Computed values

According to DFT (PBEsol), Ge2Bi2SeTe4 (Cm, monoclinic) has a calculated density of 6.979 g/cm3, a mean nearest-neighbor separation of 2.819 Å, a unit cell dimension a of 13.36 Å, a lattice parameter b of 6.055 Å, a c of 9.512 Å and a lattice angle β of the conventional cell of 134.6 deg.
At the DFT (r2SCAN) level, MgAl2ZrO6 (R32, rhombohedral) shows a calculated density of 4.690 g/cm3, a mean nearest-neighbor separation of 1.906 Å, a unit cell dimension a of 5.102 Å, a c of 12.51 Å and a mean distance d_avg of the 3 nearest atoms from the Zr site of 2.007 Å.
At the DFT (PBEsol) level, HfWSi (P3m1, trigonal) shows a calculated density of 12.43 g/cm3, a mean nearest-neighbor separation of 2.548 Å, a unit cell dimension a of 3.269 Å, a c of 5.635 Å and a mean distance d_avg of the 6 nearest atoms from the Si site of 2.584 Å.
According to DFT (PBEsol), TaCrP8 (C2, monoclinic) has a calculated density of 5.047 g/cm3, a mean nearest-neighbor separation of 2.236 Å, a unit cell dimension a of 5.274 Å, a lattice parameter b of 11.03 Å, a c of 5.813 Å and a lattice angle β of the conventional cell of 110.6 deg.